First-principles data

SCAN predicts that Ga2NiTe4 in P-42m, tetragonal (remark: doubtful: it includes the strain energy of another functional's geometry) has an E_form of -0.18 eV atom⁻¹.
vdW-DF-cx gives PbSi4C3Ge2 in P3m1, trigonal (remark: doubtful: it includes the strain energy of another functional's geometry) an E_form of 0.15 eV atom⁻¹.
PBE+U gives Fe5La3SiO14 in P3, trigonal an E_form of -2.65 eV atom⁻¹.
DFT-PBEsol gives Pd3FeB4 in Cm, monoclinic an E_form of -0.12 eV atom⁻¹.
PBE+D3(BJ) predicts that ZrHf4Se10 in P-3m1, trigonal has an E_form of -1.34 eV atom⁻¹.
PET-MAD-S 1.6+D3(BJ) (machine-learned potential) predicts that InB7N8 in Cm has an E_form of -1.00 eV atom⁻¹.
DFT-PBE gives Ti2HfN3 in C2/m, monoclinic an E_form of -1.81 eV atom⁻¹.
DFT-PBE gives BiTiBaNaO6 in F-43m, cubic an E_form of -2.05 eV atom⁻¹.
DFT-PBEsol gives NiTi4P in P4/mcc, tetragonal an E_form of -0.67 eV atom⁻¹.
PET-MAD-S 1.6 (machine-learned potential) predicts that β-tin(IV) nitride has an E_form of 0.20 eV atom⁻¹.
DFT-PBE gives In4BrSe2S in Cm an E_form of -0.39 eV atom⁻¹.
DFT-PBEsol gives PdPt2 in P63/mmc an E_form of 0.15 eV atom⁻¹.
DFT (r2SCAN) gives Ni8CoFe3 in Pmmm, orthorhombic (remark: doubtful: it includes the strain energy of another functional's geometry) an E_form of -0.12 eV atom⁻¹.
PET-OMat-S (machine-learned potential) predicts that V2Zr2GeSi in P4mm, tetragonal has an E_form of -0.72 eV atom⁻¹.
DFT-PBE gives Nb5Ta3N8 in Imm2, orthorhombic an E_form of -1.12 eV atom⁻¹.
PET-MAD-S 1.6 (machine-learned potential) gives Al3NPSb in P3m1, trigonal an E_form of -0.38 eV atom⁻¹.
DFT-PBE predicts that Pb2SnZnO4 in I4mm, tetragonal (remark: doubtful: it includes the strain energy of another functional's geometry) has an E_form of -1.19 eV atom⁻¹.
DFT-PBE predicts that NiRuSi2 in Pmn2_1, orthorhombic has an E_form of -0.59 eV atom⁻¹.
PET-OMAD-S (machine-learned potential) predicts that RuW3 in P2/m, monoclinic has an E_form of 0.14 eV atom⁻¹.
DFT (LDA) predicts that AlScRb6O6 in Cm, monoclinic (remark: doubtful: it includes the strain energy of another functional's geometry) has an E_form of -2.21 eV atom⁻¹.
DFT-PBEsol predicts that Al2NiRu in P2_1, monoclinic has an E_form of -0.54 eV atom⁻¹.
DFT-PBEsol predicts that TaVS2 in R-3m has an E_form of -0.58 eV atom⁻¹.
LAK gives tin(IV) sulfide in I-42d, tetragonal (remark: doubtful: it includes the strain energy of another functional's geometry) an E_form of -0.48 eV atom⁻¹. In the lab, SnS2 (hexagonal, P-3m1) shows a formation enthalpy of -153.6 kJ/mol, or -0.5307 eV/atom (298.15 K).
SevenNet-l3i5 (machine-learned potential) predicts that ZnMgTe2 in R3m, rhombohedral has an E_form of -0.67 eV atom⁻¹.
DFT-PBE gives Ni3Co4Nd2C3 in P6/mmm, hexagonal an E_form of 0.04 eV atom⁻¹.
DFT-PBE predicts that Pb2Ag in P6/mmm, hexagonal has an E_form of 0.23 eV atom⁻¹.
DFT (LDA) gives BaCa2Bi2 in Cmc21 (remark: doubtful: it includes the strain energy of another functional's geometry) an E_form of -0.98 eV atom⁻¹.
DFT-PBE gives TiZrSr2S6 in P-3m1, trigonal an E_form of -1.63 eV atom⁻¹.
SevenNet-0 (machine-learned potential) predicts that Zn3MgSe4 in P3m1, trigonal has an E_form of -0.85 eV atom⁻¹.
DFT-PBEsol gives ZrHf in R-3m, rhombohedral an E_form of 0.05 eV atom⁻¹.
MACE-MPA-0 (machine-learned potential) predicts that La4O3Se3 in P2/m, monoclinic has an E_form of -2.59 eV atom⁻¹.
optB88-vdW predicts that MoSSe in P-3m1 has an E_form of -0.84 eV atom⁻¹.